tetragonal ZnCu2GeTe4 (I-42m), substitutional cadmium on the copper site, 1 of 8 replaced by r2SCAN -> substitution energy E_sub -0.10 eV
rhombohedral scandium indium nitride (Sc3In2N5) (R-3m), substitutional aluminum on the indium site, 1 of 6 replaced by r2SCAN -> substitution energy E_sub -2.29 eV